First-principles data

Compound  Symmetry  Case  Theory  Result
Cu₂S  Pn3̄m  under biaxial strain of -3% in the (001) plane  PBEsol  E_strain 0.559 meV atom⁻¹; direction-averaged in-plane stress σip (positive for tension) -0.111 GPa
ordered WS₁.₅Se₀.₅  -  nanosheet, under an in-plane biaxial strain of -1%  Stillinger-Weber (force field)  E_strain 2.809 meV atom⁻¹; mean normal membrane stress (tension positive) -1.596 N/m
SnGeSi₂O₈  P3  under biaxial strain of +2.4% in the (0001) plane  MACE-MPA-0 (machine-learned potential)  E_strain 3.863 meV atom⁻¹; direction-averaged in-plane stress σip (positive for tension) 1.403 GPa
NiSi₂  Fm3̄m  under biaxial strain of -0.75% in the (001) plane  MACE-MPA-0 (machine-learned potential)  E_strain 0.897 meV atom⁻¹; direction-averaged in-plane stress σip (positive for tension) -1.433 GPa
La₃Al₃N₂O₆  Cm  ε = +2.4% along [001], all other strain components zero  PET-OMat-S (machine-learned potential)  E_strain 5.244 meV atom⁻¹; longitudinal stress in uniaxial tension (+) or compression (−) 4.443 GPa
BaSrTi₂O₆  Pm  under biaxial strain of +0.8% in the (100) plane  PBEsol  E_strain 0.908 meV atom⁻¹; direction-averaged in-plane stress σip (positive for tension) 1.784 GPa
VNb5N6  P-6m2  +2% biaxial strain in the (11-20) plane  PET-OMAD-S (machine-learned potential)  E_strain 14.54 meV atom⁻¹; direction-averaged in-plane stress σip (positive for tension) 11.39 GPa
ordered Sc₀.₅In₀.₅N  R3̄m  under biaxial strain of -0.8% in the (0001) plane  PW91  E_strain 2.050 meV atom⁻¹; direction-averaged in-plane stress σip (positive for tension) -3.387 GPa
Li₄Fe₄As₃Bi  P4mm  -2.4% axial strain in the [001] direction  MACE-MPA-0 (machine-learned potential)  E_strain 2.321 meV atom⁻¹; longitudinal stress in uniaxial tension (+) or compression (−) -1.999 GPa
Hf₄SnGeSi₂O₁₆  P4̄m2  under biaxial strain of +1.5% in the (001) plane  PET-OMat-S+D3(BJ) (machine-learned potential)  E_strain 5.697 meV atom⁻¹; direction-averaged in-plane stress σip (positive for tension) 5.051 GPa
ordered W₀.₅Mo₀.₅Co₃  P6̄m2  +5.4% shear, axes [11̄00] and [0001]  PET-OMat-S (machine-learned potential)  E_strain 12.26 meV atom⁻¹; shear stress component 6.366 GPa
NaBiH₆  R3̄  under biaxial strain of -1.5% in the (0001) plane  MACE-MPA-0 (machine-learned potential)  E_strain 0.282 meV atom⁻¹; direction-averaged in-plane stress σip (positive for tension) -0.194 GPa